HSE06 gives a vanadium-on-titanium substitution in tetragonal STO (I4/mcm) (charge 0, spin 1/2, about C1 symmetry, nucleus: Ti with 6 O at 1.87 to 2.05 Å, 3.87 Å from the atom with the most spin, mean of 2 alike) (remark: hardly checked against measurements for such a metal; some of the distortion may be the host's own) a ⁴⁷Ti principal hyperfine coupling constant (smallest in magnitude) of 0.93 MHz, an intermediate-magnitude principal value of the ⁴⁷Ti hyperfine tensor of 1.00 MHz, a ⁴⁷Ti principal hyperfine coupling constant (largest in magnitude) of 1.29 MHz and a core spin-polarisation contribution to the ⁴⁷Ti Fermi contact term of 0.35 MHz.